Relaxed structures from a DFT study of these cases:
- a 2-atom Ir cluster on bare monoclinic WO3(001)
- a single Ir adatom on bare monoclinic WO3(001)
- a 3-atom Ir cluster on bare monoclinic WO3(001)
- a 4-atom Ir cluster on bare monoclinic WO3(001)
- a 5-atom Ir cluster on bare monoclinic WO3(001)
- a 6-atom Ir cluster on bare monoclinic WO3(001)

They can include metastable forms and reference structures, such as a clean host or a free molecule. Learned potentials proposed many of the starting structures, and made any amorphous part.

A slab (Ir6O96W32, net moment 1.3 μB), relaxed in r2SCAN+rVV10 with the first 64 atoms held:
134
Lattice="10.4162 0 0 -0.0416 10.4161 0 0 0 34.3" pbc="T T F"
O 4.424 1.112 2
O 9.318 1.441 2.007
O 9.612 6.32 2
O 4.089 6.649 2.007
W 4.149 1.048 3.661
W 9.276 1.123 3.662
O 8.126 4.812 3.746
O 2.88 4.854 3.699
W 4.048 6.331 3.662
W 9.336 6.256 3.661
O 2.897 10.02 3.746
O 8.067 10.062 3.699
O 2.665 2.281 3.782
O 5.56 5.126 3.781
O 7.852 7.489 3.782
O 0.332 10.335 3.781
O 7.857 2.3 4.171
O 0.109 2.528 4.24
O 5.28 2.56 4.194
O 0.368 5.108 4.168
O 2.628 7.508 4.171
O 5.297 7.736 4.24
O 0.051 7.768 4.194
O 5.555 10.316 4.168
W 1.564 3.659 4.407
W 6.673 3.763 4.408
W 6.751 8.867 4.407
W 1.444 8.971 4.408
O 9.296 0.739 5.964
O 3.805 1.02 5.976
O 4.067 5.947 5.964
O 8.992 6.228 5.976
O 1.916 3.687 6.095
O 6.723 4.072 6.104
O 7.103 8.895 6.095
O 1.494 9.28 6.104
W 4.214 0.994 7.665
W 9.344 1.102 7.664
O 0.459 2.131 7.727
O 5.624 2.179 7.666
O 8.207 2.538 7.728
O 0.05 4.708 7.725
W 9.402 6.202 7.665
W 4.115 6.31 7.664
O 5.646 7.339 7.727
O 0.395 7.387 7.666
O 2.978 7.746 7.728
O 5.237 9.916 7.725
O 3.039 2.491 8.233
O 5.211 4.751 8.222
O 2.626 5.152 8.223
O 8.226 7.699 8.233
O -0.018 9.959 8.222
O 7.813 10.36 8.223
W 1.601 3.622 8.293
W 6.707 3.694 8.293
O 7.883 5.107 8.284
W 6.788 8.83 8.293
W 1.478 8.902 8.293
O 2.654 10.315 8.284
O 4.554 1.029 9.857
O 9.432 1.367 9.868
O 9.741 6.237 9.857
O 4.203 6.575 9.868
O 6.741 3.25 9.984
O 1.207 3.612 9.992
O 1.507 8.455 9.982
O 6.415 8.803 10.003
W 9.369 6.204 11.549
W 4.157 1.009 11.558
W 9.477 0.982 11.553
O 2.714 2.157 11.553
O 3.051 4.737 11.611
O 8.313 4.665 11.595
O 5.732 5.065 11.597
W 4.256 6.181 11.571
O 7.913 7.327 11.644
O 3.058 9.889 11.602
O 8.246 9.944 11.586
O 0.474 10.274 11.618
O 7.947 2.087 12.107
O 0.132 2.454 12.116
O 5.311 2.491 12.127
W 6.836 3.55 12.137
O 0.476 5.098 12.121
O 2.748 7.317 12.134
O 0.076 7.672 12.096
W 1.593 8.751 12.143
O 5.643 10.301 12.136
W 1.586 3.632 12.155
O 5.362 7.648 12.182
W 6.785 8.859 12.16
O 3.676 0.973 13.639
O 4.296 5.719 13.686
O 9.051 6.046 13.739
O 9.497 0.678 13.764
O 1.872 3.484 13.9
O 6.955 3.946 13.882
O 7.247 8.859 13.88
O 1.524 9.103 13.871
O 5.717 2.163 15.194
O 3.156 7.702 15.208
W 4.367 0.959 15.255
O 5.833 7.316 15.339
O 5.397 9.912 15.25
W 9.428 6.098 15.414
W 4.288 6.268 15.352
W 9.476 0.895 15.468
O 8.369 2.405 15.631
O 0.562 7.158 15.593
O 0.117 4.603 15.65
O 2.693 5.12 15.719
W 6.849 3.592 15.923
O 5.412 4.742 15.932
O 8.455 7.627 15.897
O 2.624 10.338 15.883
O 0.516 2.013 16.004
O 3.194 2.43 16.018
W 1.674 3.512 16.049
W 1.623 8.704 15.973
W 6.894 8.742 15.955
O 0.058 9.85 15.959
O 7.963 10.282 16.127
O 8.052 5.024 16.223
O 6.525 2.863 17.561
Ir 3.59 0.502 17.653
Ir 3.139 5.675 17.66
O 1.79 4.014 17.767
O 6.877 8.017 17.766
O 1.225 8.612 17.811
Ir 3.123 8.339 18.018
Ir 5.444 9.321 18.082
Ir 5.02 6.852 18.322
Ir 5.694 1.307 18.397

A slab (Ir6O96W32, net moment 1 μB), relaxed in r2SCAN+rVV10 with the first 64 atoms held:
134
Lattice="10.4162 0 0 -0.0416 10.4161 0 0 0 34.3" pbc="T T F"
O 4.424 1.112 2
O 9.318 1.441 2.007
O 9.612 6.32 2
O 4.089 6.649 2.007
W 4.149 1.048 3.661
W 9.276 1.123 3.662
O 8.126 4.812 3.746
O 2.88 4.854 3.699
W 4.048 6.331 3.662
W 9.336 6.256 3.661
O 2.897 10.02 3.746
O 8.067 10.062 3.699
O 2.665 2.281 3.782
O 5.56 5.126 3.781
O 7.852 7.489 3.782
O 0.332 10.335 3.781
O 7.857 2.3 4.171
O 0.109 2.528 4.24
O 5.28 2.56 4.194
O 0.368 5.108 4.168
O 2.628 7.508 4.171
O 5.297 7.736 4.24
O 0.051 7.768 4.194
O 5.555 10.316 4.168
W 1.564 3.659 4.407
W 6.673 3.763 4.408
W 6.751 8.867 4.407
W 1.444 8.971 4.408
O 9.296 0.739 5.964
O 3.805 1.02 5.976
O 4.067 5.947 5.964
O 8.992 6.228 5.976
O 1.916 3.687 6.095
O 6.723 4.072 6.104
O 7.103 8.895 6.095
O 1.494 9.28 6.104
W 4.214 0.994 7.665
W 9.344 1.102 7.664
O 0.459 2.131 7.727
O 5.624 2.179 7.666
O 8.207 2.538 7.728
O 0.05 4.708 7.725
W 9.402 6.202 7.665
W 4.115 6.31 7.664
O 5.646 7.339 7.727
O 0.395 7.387 7.666
O 2.978 7.746 7.728
O 5.237 9.916 7.725
O 3.039 2.491 8.233
O 5.211 4.751 8.222
O 2.626 5.152 8.223
O 8.226 7.699 8.233
O -0.018 9.959 8.222
O 7.813 10.36 8.223
W 1.601 3.622 8.293
W 6.707 3.694 8.293
O 7.883 5.107 8.284
W 6.788 8.83 8.293
W 1.478 8.902 8.293
O 2.654 10.315 8.284
O 4.554 1.029 9.857
O 9.432 1.367 9.868
O 9.741 6.237 9.857
O 4.203 6.575 9.868
O 6.755 3.267 10.01
O 1.22 3.598 10.02
O 1.531 8.478 10.007
O 6.399 8.815 10.015
W 9.471 0.945 11.543
W 4.198 1.032 11.548
W 4.238 6.158 11.544
W 9.376 6.25 11.547
O 2.717 2.121 11.634
O 3.049 4.719 11.586
O 5.724 5.069 11.627
O 7.894 7.342 11.597
O 8.242 9.927 11.586
O 0.504 10.278 11.614
O 8.313 4.681 11.655
O 3.098 9.893 11.675
O 7.958 2.08 12.12
O 5.308 2.491 12.104
W 1.554 3.627 12.126
W 6.863 3.551 12.11
O 0.46 5.105 12.135
O 2.725 7.29 12.115
O 0.077 7.702 12.1
W 1.631 8.762 12.121
W 6.744 8.834 12.131
O 5.655 10.319 12.13
O 0.13 2.438 12.159
O 5.315 7.648 12.161
O 9.499 0.515 13.691
O 4.243 5.745 13.691
O 8.952 6.194 13.679
O 3.846 0.969 13.784
O 1.928 3.562 13.887
O 6.852 3.864 13.902
O 7.102 8.794 13.888
O 1.636 9.09 13.894
W 9.433 6.147 15.329
W 9.481 0.852 15.372
O 0.103 4.671 15.432
W 4.253 6.066 15.374
O 0.488 7.258 15.423
W 4.12 0.945 15.471
O 8.338 2.364 15.509
O 5.718 7.248 15.638
O 3.152 7.598 15.583
O 0.498 2.028 15.675
O 5.661 2.022 15.799
O 5.298 9.893 15.753
W 6.823 3.442 15.902
W 1.621 3.554 15.944
W 1.651 8.717 15.938
O 5.338 4.674 16.008
O 2.767 5.075 15.978
O 8.4 7.658 16.013
W 6.76 8.797 15.988
O 0.125 9.873 16.023
O 7.955 10.291 16.003
O 3.1 2.387 16.106
O 7.983 5.109 16.052
O 2.779 10.207 16.17
O 7.149 3.464 17.675
O 1.182 3.761 17.684
O 1.539 8.235 17.679
O 6.764 8.615 17.778
Ir 8.492 7.514 18.139
Ir 8.227 5.121 18.156
Ir 0.141 4.88 18.879
Ir 0.382 7.213 18.854
Ir 8.79 5.092 20.515
Ir 9.048 7.416 20.497

A slab (Ir6O96W32, net moment 0.5 μB), relaxed in r2SCAN+rVV10 with the first 64 atoms held:
134
Lattice="10.4162 0 0 -0.0416 10.4161 0 0 0 34.3" pbc="T T F"
O 4.424 1.112 2
O 9.318 1.441 2.007
O 9.612 6.32 2
O 4.089 6.649 2.007
W 4.149 1.048 3.661
W 9.276 1.123 3.662
O 8.126 4.812 3.746
O 2.88 4.854 3.699
W 4.048 6.331 3.662
W 9.336 6.256 3.661
O 2.897 10.02 3.746
O 8.067 10.062 3.699
O 2.665 2.281 3.782
O 5.56 5.126 3.781
O 7.852 7.489 3.782
O 0.332 10.335 3.781
O 7.857 2.3 4.171
O 0.109 2.528 4.24
O 5.28 2.56 4.194
O 0.368 5.108 4.168
O 2.628 7.508 4.171
O 5.297 7.736 4.24
O 0.051 7.768 4.194
O 5.555 10.316 4.168
W 1.564 3.659 4.407
W 6.673 3.763 4.408
W 6.751 8.867 4.407
W 1.444 8.971 4.408
O 9.296 0.739 5.964
O 3.805 1.02 5.976
O 4.067 5.947 5.964
O 8.992 6.228 5.976
O 1.916 3.687 6.095
O 6.723 4.072 6.104
O 7.103 8.895 6.095
O 1.494 9.28 6.104
W 4.214 0.994 7.665
W 9.344 1.102 7.664
O 0.459 2.131 7.727
O 5.624 2.179 7.666
O 8.207 2.538 7.728
O 0.05 4.708 7.725
W 9.402 6.202 7.665
W 4.115 6.31 7.664
O 5.646 7.339 7.727
O 0.395 7.387 7.666
O 2.978 7.746 7.728
O 5.237 9.916 7.725
O 3.039 2.491 8.233
O 5.211 4.751 8.222
O 2.626 5.152 8.223
O 8.226 7.699 8.233
O -0.018 9.959 8.222
O 7.813 10.36 8.223
W 1.601 3.622 8.293
W 6.707 3.694 8.293
O 7.883 5.107 8.284
W 6.788 8.83 8.293
W 1.478 8.902 8.293
O 2.654 10.315 8.284
O 4.554 1.029 9.857
O 9.432 1.367 9.868
O 9.741 6.237 9.857
O 4.203 6.575 9.868
O 6.743 3.289 10.011
O 1.224 3.591 10.021
O 1.52 8.494 10.011
O 6.398 8.795 10.01
W 9.386 6.229 11.548
W 4.209 1.017 11.55
W 9.435 0.966 11.551
O 2.716 2.121 11.641
O 3.058 4.723 11.594
W 4.21 6.187 11.55
O 7.896 7.331 11.626
O 8.236 9.924 11.565
O 8.308 4.687 11.656
O 5.709 5.09 11.686
O 3.085 9.894 11.676
O 0.486 10.286 11.67
O 7.945 2.095 12.098
O 5.303 2.5 12.092
W 1.568 3.611 12.122
W 6.833 3.576 12.129
O 0.468 5.099 12.109
O 2.711 7.296 12.1
O 0.072 7.703 12.097
W 1.602 8.783 12.131
W 6.753 8.82 12.135
O 5.665 10.319 12.098
O 0.131 2.436 12.185
O 5.299 7.656 12.171
O 9.374 0.515 13.683
O 3.903 0.959 13.727
O 9.029 6.172 13.7
O 4.172 5.793 13.782
O 1.957 3.613 13.885
O 6.852 3.862 13.912
O 7.079 8.792 13.887
O 1.639 9.049 13.921
W 9.492 0.954 15.341
W 4.222 0.962 15.41
O 0.575 1.999 15.38
W 9.401 6.171 15.372
O 8.399 2.428 15.534
W 4.245 6.041 15.472
O 5.712 2.083 15.626
O 0.164 4.695 15.578
O 0.507 7.255 15.575
O 5.705 7.244 15.71
O 5.327 9.902 15.72
W 1.641 3.552 15.923
O 3.147 7.561 15.872
O 3.157 2.384 16.031
W 6.879 3.562 15.963
O 8.36 7.628 15.985
W 1.703 8.7 15.964
W 6.794 8.717 16.029
O 0.052 9.875 15.998
O 2.794 10.232 16.034
O 7.926 10.319 16.008
O 5.383 4.699 16.11
O 2.792 5.023 16.132
O 8.062 5.054 16.061
O 1.138 3.254 17.639
O 7.064 3.208 17.725
O 1.383 8.699 17.745
O 6.681 8.729 17.838
Ir 0.007 10.17 18.097
Ir 7.987 10.279 18.157
Ir 0.109 2.085 18.803
Ir 8.176 2.153 18.907
Ir 0.104 0.322 20.448
Ir 8.179 0.38 20.532

A slab (Ir6O96W32, net moment 1.3 μB), relaxed in PBEsol with the first 64 atoms held:
134
Lattice="10.4162 0 0 -0.0416 10.4161 0 0 0 34.3" pbc="T T F"
O 4.424 1.112 2
O 9.318 1.441 2.007
O 9.612 6.32 2
O 4.089 6.649 2.007
W 4.149 1.048 3.661
W 9.276 1.123 3.662
O 8.126 4.812 3.746
O 2.88 4.854 3.699
W 4.048 6.331 3.662
W 9.336 6.256 3.661
O 2.897 10.02 3.746
O 8.067 10.062 3.699
O 2.665 2.281 3.782
O 5.56 5.126 3.781
O 7.852 7.489 3.782
O 0.332 10.335 3.781
O 7.857 2.3 4.171
O 0.109 2.528 4.24
O 5.28 2.56 4.194
O 0.368 5.108 4.168
O 2.628 7.508 4.171
O 5.297 7.736 4.24
O 0.051 7.768 4.194
O 5.555 10.316 4.168
W 1.564 3.659 4.407
W 6.673 3.763 4.408
W 6.751 8.867 4.407
W 1.444 8.971 4.408
O 9.296 0.739 5.964
O 3.805 1.02 5.976
O 4.067 5.947 5.964
O 8.992 6.228 5.976
O 1.916 3.687 6.095
O 6.723 4.072 6.104
O 7.103 8.895 6.095
O 1.494 9.28 6.104
W 4.214 0.994 7.665
W 9.344 1.102 7.664
O 0.459 2.131 7.727
O 5.624 2.179 7.666
O 8.207 2.538 7.728
O 0.05 4.708 7.725
W 9.402 6.202 7.665
W 4.115 6.31 7.664
O 5.646 7.339 7.727
O 0.395 7.387 7.666
O 2.978 7.746 7.728
O 5.237 9.916 7.725
O 3.039 2.491 8.233
O 5.211 4.751 8.222
O 2.626 5.152 8.223
O 8.226 7.699 8.233
O -0.018 9.959 8.222
O 7.813 10.36 8.223
W 1.601 3.622 8.293
W 6.707 3.694 8.293
O 7.883 5.107 8.284
W 6.788 8.83 8.293
W 1.478 8.902 8.293
O 2.654 10.315 8.284
O 4.554 1.029 9.857
O 9.432 1.367 9.868
O 9.741 6.237 9.857
O 4.203 6.575 9.868
O 6.736 3.279 10.001
O 1.24 3.605 10.009
O 1.5 8.488 9.999
O 6.448 8.8 10.02
W 4.204 0.993 11.574
W 9.449 1.025 11.568
O 2.741 2.169 11.608
O 8.305 4.686 11.616
O 5.714 5.073 11.644
W 4.224 6.225 11.589
W 9.414 6.19 11.563
O 3.045 9.912 11.628
O 8.248 9.961 11.62
O 3.05 4.755 11.654
O 7.94 7.34 11.696
O 0.456 10.288 11.668
O 7.953 2.115 12.094
O 0.139 2.463 12.11
O 5.327 2.483 12.131
W 6.817 3.596 12.134
O 0.48 5.092 12.103
O 2.751 7.348 12.117
O 0.088 7.671 12.097
O 5.648 10.292 12.114
W 1.617 3.609 12.163
O 5.37 7.657 12.174
W 1.571 8.8 12.151
W 6.819 8.835 12.159
O 3.717 0.966 13.655
O 4.288 5.786 13.7
O 9.493 0.733 13.8
O 9.093 6.037 13.76
O 1.836 3.49 13.933
O 6.955 3.944 13.902
O 7.225 8.879 13.909
O 1.517 9.094 13.9
O 5.708 2.197 15.206
O 3.14 7.73 15.248
W 4.365 0.98 15.291
O 5.421 9.948 15.296
W 9.425 6.103 15.449
W 4.283 6.3 15.386
O 5.819 7.353 15.368
W 9.477 0.93 15.511
O 0.551 7.179 15.645
O 8.365 2.428 15.677
O 0.121 4.624 15.721
O 2.69 5.134 15.719
W 6.837 3.61 15.921
O 5.408 4.776 15.942
O 8.445 7.642 15.909
O 2.639 10.352 15.909
O 3.191 2.438 16.029
W 1.608 8.72 15.999
W 6.903 8.764 15.957
O 0.078 9.877 15.988
O 0.516 2.043 16.065
W 1.684 3.536 16.073
O 8.046 5.043 16.241
O 7.99 10.296 16.174
O 6.484 2.857 17.564
Ir 3.572 0.475 17.684
Ir 3.14 5.683 17.668
O 1.846 4.053 17.808
O 6.832 7.997 17.784
O 1.223 8.604 17.859
Ir 3.108 8.338 18.054
Ir 5.438 9.331 18.098
Ir 5.02 6.865 18.331
Ir 5.667 1.318 18.386

A slab (Ir6O96W32, net moment 1.2 μB), relaxed in rev-vdW-DF2 with the first 64 atoms held:
134
Lattice="10.4162 0 0 -0.0416 10.4161 0 0 0 34.3" pbc="T T F"
O 4.424 1.112 2
O 9.318 1.441 2.007
O 9.612 6.32 2
O 4.089 6.649 2.007
W 4.149 1.048 3.661
W 9.276 1.123 3.662
O 8.126 4.812 3.746
O 2.88 4.854 3.699
W 4.048 6.331 3.662
W 9.336 6.256 3.661
O 2.897 10.02 3.746
O 8.067 10.062 3.699
O 2.665 2.281 3.782
O 5.56 5.126 3.781
O 7.852 7.489 3.782
O 0.332 10.335 3.781
O 7.857 2.3 4.171
O 0.109 2.528 4.24
O 5.28 2.56 4.194
O 0.368 5.108 4.168
O 2.628 7.508 4.171
O 5.297 7.736 4.24
O 0.051 7.768 4.194
O 5.555 10.316 4.168
W 1.564 3.659 4.407
W 6.673 3.763 4.408
W 6.751 8.867 4.407
W 1.444 8.971 4.408
O 9.296 0.739 5.964
O 3.805 1.02 5.976
O 4.067 5.947 5.964
O 8.992 6.228 5.976
O 1.916 3.687 6.095
O 6.723 4.072 6.104
O 7.103 8.895 6.095
O 1.494 9.28 6.104
W 4.214 0.994 7.665
W 9.344 1.102 7.664
O 0.459 2.131 7.727
O 5.624 2.179 7.666
O 8.207 2.538 7.728
O 0.05 4.708 7.725
W 9.402 6.202 7.665
W 4.115 6.31 7.664
O 5.646 7.339 7.727
O 0.395 7.387 7.666
O 2.978 7.746 7.728
O 5.237 9.916 7.725
O 3.039 2.491 8.233
O 5.211 4.751 8.222
O 2.626 5.152 8.223
O 8.226 7.699 8.233
O -0.018 9.959 8.222
O 7.813 10.36 8.223
W 1.601 3.622 8.293
W 6.707 3.694 8.293
O 7.883 5.107 8.284
W 6.788 8.83 8.293
W 1.478 8.902 8.293
O 2.654 10.315 8.284
O 4.554 1.029 9.857
O 9.432 1.367 9.868
O 9.741 6.237 9.857
O 4.203 6.575 9.868
O 6.738 3.253 10.002
O 1.213 3.605 10.01
O 1.502 8.463 10
O 6.425 8.798 10.022
W 4.187 0.992 11.577
W 9.465 0.995 11.57
O 2.693 2.114 11.595
O 8.351 4.631 11.623
O 3.086 4.7 11.627
O 5.761 5.092 11.63
W 4.241 6.192 11.586
W 9.398 6.189 11.568
O 3.093 9.856 11.631
O 8.284 9.907 11.612
O 7.895 7.289 11.686
O 0.506 10.309 11.658
O 7.919 2.053 12.124
O 0.1 2.483 12.142
O 0.517 5.125 12.131
O 2.719 7.284 12.148
O 0.049 7.701 12.119
O 5.682 10.321 12.148
O 5.288 2.511 12.15
W 1.603 3.61 12.179
W 6.832 3.565 12.158
O 5.333 7.672 12.21
W 1.588 8.769 12.172
W 6.805 8.835 12.186
O 3.699 0.943 13.681
O 4.301 5.717 13.712
O 9.512 0.679 13.811
O 9.076 6.024 13.782
O 1.868 3.476 13.942
O 6.958 3.939 13.922
O 7.242 8.85 13.931
O 1.546 9.097 13.919
W 4.372 0.942 15.315
O 5.763 2.117 15.254
O 3.192 7.72 15.28
O 5.395 9.872 15.334
W 4.298 6.249 15.393
O 5.862 7.276 15.439
W 9.495 0.896 15.527
W 9.444 6.084 15.471
O 0.599 7.132 15.65
O 8.413 2.428 15.685
O 0.113 4.575 15.737
O 2.68 5.14 15.767
O 3.238 2.448 16.047
W 6.861 3.58 15.973
O 5.386 4.701 15.976
O 8.494 7.646 15.95
W 1.637 8.693 16.042
W 6.916 8.733 16.015
O 0.072 9.822 16.018
O 2.642 10.347 15.983
O 0.56 1.988 16.083
W 1.702 3.51 16.116
O 7.975 10.298 16.201
O 8.038 5.046 16.283
O 6.548 2.85 17.632
Ir 3.185 5.657 17.749
Ir 3.628 0.48 17.765
O 6.892 7.981 17.844
O 1.841 4.003 17.858
O 1.239 8.579 17.895
Ir 3.143 8.322 18.129
Ir 5.483 9.309 18.195
Ir 5.729 1.31 18.506
Ir 5.057 6.824 18.468

A slab (Ir6O96W32, net moment 0.9 μB), relaxed in PBEsol with the first 64 atoms held:
134
Lattice="10.4162 0 0 -0.0416 10.4161 0 0 0 34.3" pbc="T T F"
O 4.424 1.112 2
O 9.318 1.441 2.007
O 9.612 6.32 2
O 4.089 6.649 2.007
W 4.149 1.048 3.661
W 9.276 1.123 3.662
O 8.126 4.812 3.746
O 2.88 4.854 3.699
W 4.048 6.331 3.662
W 9.336 6.256 3.661
O 2.897 10.02 3.746
O 8.067 10.062 3.699
O 2.665 2.281 3.782
O 5.56 5.126 3.781
O 7.852 7.489 3.782
O 0.332 10.335 3.781
O 7.857 2.3 4.171
O 0.109 2.528 4.24
O 5.28 2.56 4.194
O 0.368 5.108 4.168
O 2.628 7.508 4.171
O 5.297 7.736 4.24
O 0.051 7.768 4.194
O 5.555 10.316 4.168
W 1.564 3.659 4.407
W 6.673 3.763 4.408
W 6.751 8.867 4.407
W 1.444 8.971 4.408
O 9.296 0.739 5.964
O 3.805 1.02 5.976
O 4.067 5.947 5.964
O 8.992 6.228 5.976
O 1.916 3.687 6.095
O 6.723 4.072 6.104
O 7.103 8.895 6.095
O 1.494 9.28 6.104
W 4.214 0.994 7.665
W 9.344 1.102 7.664
O 0.459 2.131 7.727
O 5.624 2.179 7.666
O 8.207 2.538 7.728
O 0.05 4.708 7.725
W 9.402 6.202 7.665
W 4.115 6.31 7.664
O 5.646 7.339 7.727
O 0.395 7.387 7.666
O 2.978 7.746 7.728
O 5.237 9.916 7.725
O 3.039 2.491 8.233
O 5.211 4.751 8.222
O 2.626 5.152 8.223
O 8.226 7.699 8.233
O -0.018 9.959 8.222
O 7.813 10.36 8.223
W 1.601 3.622 8.293
W 6.707 3.694 8.293
O 7.883 5.107 8.284
W 6.788 8.83 8.293
W 1.478 8.902 8.293
O 2.654 10.315 8.284
O 4.554 1.029 9.857
O 9.432 1.367 9.868
O 9.741 6.237 9.857
O 4.203 6.575 9.868
O 6.749 3.299 10.025
O 1.265 3.598 10.036
O 1.525 8.514 10.023
O 6.437 8.814 10.022
W 4.242 1.013 11.565
W 9.447 0.992 11.564
W 4.224 6.213 11.565
W 9.415 6.234 11.567
O 8.256 9.939 11.638
O 2.743 2.125 11.696
O 3.065 4.734 11.657
O 8.308 4.699 11.681
O 5.72 5.088 11.673
O 7.921 7.351 11.661
O 3.095 9.914 11.706
O 0.494 10.295 11.676
O 7.956 2.106 12.09
O 0.137 2.454 12.142
O 5.315 2.501 12.102
W 1.595 3.61 12.134
W 6.838 3.592 12.103
O 0.474 5.1 12.12
O 2.728 7.318 12.085
O 0.091 7.704 12.1
O 5.323 7.673 12.132
W 1.61 8.802 12.121
O 5.674 10.328 12.1
W 6.787 8.826 12.169
O 9.471 0.619 13.726
O 4.282 5.87 13.711
O 9.016 6.186 13.697
O 3.945 0.952 13.831
O 1.898 3.542 13.927
O 6.855 3.838 13.932
O 7.042 8.824 13.931
O 1.644 9.064 13.921
W 9.466 0.89 15.427
O 0.109 4.654 15.442
W 4.256 6.117 15.412
W 9.477 6.133 15.361
W 4.17 0.927 15.533
O 0.507 7.249 15.463
O 8.325 2.389 15.578
O 3.163 7.627 15.633
O 0.481 2.046 15.797
O 5.734 7.259 15.795
O 5.342 9.902 15.845
O 5.672 2.033 15.921
W 6.8 3.475 15.894
O 2.785 5.082 15.947
W 1.652 8.758 15.933
W 1.653 3.55 15.954
O 5.327 4.685 15.979
O 8.425 7.698 15.995
O 0.137 9.897 15.986
O 3.113 2.378 16.133
O 7.971 5.149 16.057
W 6.807 8.784 16.139
O 7.978 10.295 16.095
O 2.802 10.216 16.216
O 7.13 3.585 17.699
O 1.214 3.882 17.697
O 1.468 8.264 17.68
O 6.703 8.685 17.957
Ir 8.259 5.138 18.13
Ir 8.417 7.565 18.11
Ir 0.142 4.972 18.859
Ir 0.31 7.323 18.867
Ir 8.79 5.125 20.484
Ir 8.954 7.46 20.474

A slab (Ir6O96W32, net moment 0.7 μB), relaxed in rev-vdW-DF2 with the first 64 atoms held:
134
Lattice="10.4162 0 0 -0.0416 10.4161 0 0 0 34.3" pbc="T T F"
O 4.424 1.112 2
O 9.318 1.441 2.007
O 9.612 6.32 2
O 4.089 6.649 2.007
W 4.149 1.048 3.661
W 9.276 1.123 3.662
O 8.126 4.812 3.746
O 2.88 4.854 3.699
W 4.048 6.331 3.662
W 9.336 6.256 3.661
O 2.897 10.02 3.746
O 8.067 10.062 3.699
O 2.665 2.281 3.782
O 5.56 5.126 3.781
O 7.852 7.489 3.782
O 0.332 10.335 3.781
O 7.857 2.3 4.171
O 0.109 2.528 4.24
O 5.28 2.56 4.194
O 0.368 5.108 4.168
O 2.628 7.508 4.171
O 5.297 7.736 4.24
O 0.051 7.768 4.194
O 5.555 10.316 4.168
W 1.564 3.659 4.407
W 6.673 3.763 4.408
W 6.751 8.867 4.407
W 1.444 8.971 4.408
O 9.296 0.739 5.964
O 3.805 1.02 5.976
O 4.067 5.947 5.964
O 8.992 6.228 5.976
O 1.916 3.687 6.095
O 6.723 4.072 6.104
O 7.103 8.895 6.095
O 1.494 9.28 6.104
W 4.214 0.994 7.665
W 9.344 1.102 7.664
O 0.459 2.131 7.727
O 5.624 2.179 7.666
O 8.207 2.538 7.728
O 0.05 4.708 7.725
W 9.402 6.202 7.665
W 4.115 6.31 7.664
O 5.646 7.339 7.727
O 0.395 7.387 7.666
O 2.978 7.746 7.728
O 5.237 9.916 7.725
O 3.039 2.491 8.233
O 5.211 4.751 8.222
O 2.626 5.152 8.223
O 8.226 7.699 8.233
O -0.018 9.959 8.222
O 7.813 10.36 8.223
W 1.601 3.622 8.293
W 6.707 3.694 8.293
O 7.883 5.107 8.284
W 6.788 8.83 8.293
W 1.478 8.902 8.293
O 2.654 10.315 8.284
O 4.554 1.029 9.857
O 9.432 1.367 9.868
O 9.741 6.237 9.857
O 4.203 6.575 9.868
O 6.751 3.27 10.026
O 1.232 3.594 10.037
O 1.527 8.484 10.023
O 6.407 8.812 10.025
W 4.223 1.011 11.567
W 9.46 0.961 11.563
O 3.09 4.686 11.621
W 4.232 6.179 11.564
W 9.397 6.233 11.568
O 7.876 7.306 11.639
O 8.281 9.892 11.61
O 2.699 2.08 11.677
O 8.347 4.647 11.678
O 5.758 5.103 11.655
O 3.133 9.86 11.701
O 0.534 10.31 11.654
O 7.928 2.05 12.129
O 5.279 2.521 12.125
W 6.851 3.564 12.126
O 2.698 7.261 12.127
O 0.053 7.726 12.12
W 1.622 8.775 12.144
O 5.697 10.351 12.138
O 0.104 2.464 12.185
W 1.578 3.608 12.155
O 0.499 5.125 12.15
O 5.288 7.681 12.18
W 6.768 8.821 12.178
O 9.495 0.526 13.736
O 4.287 5.768 13.724
O 8.968 6.173 13.713
O 3.883 0.938 13.838
O 1.935 3.541 13.937
O 6.86 3.853 13.946
O 7.089 8.801 13.938
O 1.646 9.08 13.937
W 9.486 0.849 15.435
W 4.27 6.074 15.423
W 9.463 6.118 15.373
W 4.158 0.913 15.539
O 0.089 4.616 15.467
O 0.531 7.209 15.46
O 8.373 2.385 15.558
O 3.202 7.624 15.61
O 0.529 1.991 15.775
O 5.775 7.207 15.768
O 5.317 9.847 15.824
O 5.711 1.98 15.881
W 6.828 3.443 15.931
W 1.652 3.536 15.996
O 5.321 4.637 16.043
O 2.764 5.094 16.001
W 1.665 8.716 15.978
O 7.968 5.141 16.115
O 8.455 7.691 16.054
W 6.802 8.766 16.139
O 0.122 9.839 16.058
O 7.959 10.301 16.115
O 3.15 2.387 16.167
O 2.788 10.212 16.257
O 7.159 3.497 17.734
O 1.207 3.808 17.744
O 1.526 8.19 17.718
O 6.715 8.649 17.954
Ir 8.246 5.11 18.22
Ir 8.469 7.538 18.194
Ir 0.148 4.891 18.961
Ir 0.372 7.254 18.957
Ir 8.78 5.086 20.592
Ir 9.009 7.434 20.573
